Simulation summary

## InMe3 adsorbed on Si(100)-(2×1), with one H on each dimer atom, coverage 0.85 per nm², intact
RPA@PBEsol//r²SCAN+rVV10 results
remark: not checked against measurements; at best metastable, as a reacted form is lower in r2SCAN+rVV10
adsorption energy (negative if bound): -0.39 eV

## AlMe2(OiPr) adsorbed on α-cristobalite SiO2(101) with 4.9 single silanols per nm², coverage 0.61 per nm², intact
HSE06-D3//r²SCAN+rVV10 results
remark: the same calculation in r2SCAN+rVV10 missed its lab check; counts from the monomer, though the vapour can be largely dimers
adsorption energy (negative if bound): -1.64 eV